Simulation summary

| Crystal | System | Functional | Theoretical bandgap energy [eV] |
|---|---|---|---|
| TaSi2 | (0001) thin film, thickness: approx. 9 Å | optB86b-vdW | 0.00 |